Calculated properties

HISS + one-dimensional multiphonon theory with HSE06 coupling gives C$_{O}$ in zinc oxide (ZnO) (total magnetization (μB): 3 for q = +1, 2 for q = 0) (remark: one charge is never the lowest (negative U); the carrier changes its orbital on the way; from an extrapolated curve; other routes probably dominate; depends on where the coupling is taken; such values missed their lab check badly, and real capture can be far faster) an electron capture cross section by direct multiphonon emission at 300 K for the defect in charge state +1 of 1.7e-17 cm².